Computed values

Pd$_{5}$B (#139), uniaxial [110] strain of -2.4%
functional: GGA-PBE
lattice parameter a: 3.071 angstrom
unit-cell parameter c: 18.04 angstrom
calculated density: 10.60 g/cm³
mean nearest-neighbour distance: 2.260 angstrom
shortest B nearest-neighbour distance: 1.990 angstrom
longest B–neighbour distance in the first coordination sphere: 2.195 angstrom

CdSe (P3221)
functional: GGA-PBE
B$_{0}$: 36 GPa
observed: CdSe (P63mc): bulk modulus 53.2 GPa (ultrasonics)

GeTeO$_{4}$ (#65), under 5 GPa
functional: DFT-LDA
calculated lowest direct bandgap: 1.656 eV

InGaSe$_{2}$ (#160)
functional: r²SCAN+D3(BJ)
formation energy per atom: -0.7 eV/atom

L12 ScPd$_{3}$
functional: LAK
DOS within ~0.2 eV of E$_{F}$: 0.498 states/eV per atom

Ta$_{3}$TiC$_{4}$ (#12)
functional: PET-OMat-S (machine-learned potential)
formation energy per atom: -0.7 eV/atom

Ni$_{6}$Sn$_{2}$BiSb (#25)
functional: r²SCAN
volume: 16 Å³/atom

Si$_{8}$Ge$_{7}$C (#216), biaxially strained by -1% in the (001) plane
functional: DFT-LDA
DOS within ~0.4 eV of E$_{F}$: 0.083 states/eV per atom
E(ε) − E(0): 2.054 meV atom⁻¹
avg. in-plane stress (+ = tension): -1.738 GPa

MgGa2N2F2 (F-43m)
functional: SevenNet-0 (machine-learned potential)
formation energy per atom: -1.2 eV/atom

MgSnS$_{2}$, nanosheet, uniaxially strained by +4% along a shortest lattice vector, transverse dimensions unchanged
functional: r²SCAN
E(ε) − E(0): 10.24 meV atom⁻¹
uniaxial stress (tension positive): 2.351 N/m

L10 NiPt (#123), collinear AFM, moments changing sign from one (001) plane to the next
functional: GGA-PBE
remark: doubtful: it includes the strain energy of another functional's geometry
ΔE relative to the ferromagnetic (FM) start: 52.18 meV per Ni atom

Mg$_{2}$Mn$_{2}$OF$_{6}$ (#227)
functional: PBE+U
formation energy per atom: -3.2 eV/atom

InBNSb (R3m)
functional: PET-OMat-S (machine-learned potential)
elastic modulus C$_{44}$: 28.80 GPa

CaSO$_{4}$ (#216), uniaxial [111] strain of +1%
functional: PET-MAD-S 1.6 (machine-learned potential)
E(ε) − E(0): 0.246 meV atom⁻¹
tension-positive uniaxial stress: 0.262 GPa

Cr$_{4}$GeS$_{8}$ (#216)
functional: PET-OMat-S (machine-learned potential)
B$_{0}$: 85 GPa

GeSi$_{3}$ (#156), under 4 GPa
functional: Tersoff (force field)
volume: 20 Å³/atom